Simulation summary

CuAl2-type iron digermanide, ε_[001] = +0.75%, uniaxial by r2SCAN meta-GGA => average transverse strain -0.107 %
Li<sub>2</sub>CaAg<sub>2</sub>As<sub>2</sub> in R-3m, ε_[0001] = -0.75%, uniaxial by r2SCAN meta-GGA => average transverse strain 0.072 %
Nb<sub>3</sub>Te<sub>2</sub> in I4/mmm, ε_[110] = -1.5%, uniaxial by r2SCAN+D3(BJ) => average transverse strain 0.387 %
In<sub>2</sub>Ga<sub>3</sub>As<sub>3</sub>Sb<sub>2</sub> in R3m, ε_[0001] = -0.75%, uniaxial by r2SCAN meta-GGA => average transverse strain 0.163 %
PZO (PbZrO<sub>3</sub>) in R-3, ε_[0001] = +1.5%, uniaxial by r2SCAN meta-GGA => average transverse strain -0.126 %
In<sub>6</sub>AlSb<sub>7</sub> in R3m, ε_[0001] = +2%, uniaxial by r2SCAN meta-GGA => average transverse strain -0.413 %
Ba<sub>5</sub>Hf<sub>4</sub>O<sub>13</sub> in I4/mmm, ε_[001] = +1%, uniaxial by r2SCAN meta-GGA => average transverse strain -0.201 %
TaMnNiRh in I-4m2, ε_[001] = +0.75%, uniaxial by DFT (PBEsol) => average transverse strain -0.281 %
anti-CdI2-type dititanium oxide, ε_[0001] = +0.5%, uniaxial by r2SCAN meta-GGA => average transverse strain -0.122 %
hexagonal strontium nickelate in P6<sub>3</sub>/mmc, ε_[1-100] = +3%, uniaxial by HSE06 hybrid DFT => average transverse strain -0.539 %
CuZnO<sub>2</sub> in P3m1, ε_[1-100] = +2%, uniaxial by r2SCAN meta-GGA => average transverse strain -0.808 %
BaLa<sub>2</sub>MgS<sub>5</sub> in I4/mcm, ε_[110] = +2%, uniaxial by r2SCAN meta-GGA => average transverse strain -0.476 %
W<sub>3</sub>Ti<sub>2</sub>Si<sub>2</sub>C<sub>7</sub> in R3m, ε_[0001] = -2%, uniaxial by r2SCAN meta-GGA => average transverse strain 0.684 %
chalcopyrite zinc tin antimonide, ε_[110] = +2.4%, uniaxial by r2SCAN meta-GGA => average transverse strain -0.588 %
NbMo<sub>2</sub>Se<sub>4</sub>Te<sub>2</sub> in P-6m2, ε_[11-20] = +0.8%, uniaxial by r2SCAN+D3(BJ) => average transverse strain -0.241 %
Hg<sub>4</sub>SrAs<sub>2</sub> in R-3m, ε_[11-20] = -2.4%, uniaxial by r2SCAN meta-GGA => average transverse strain 1.109 %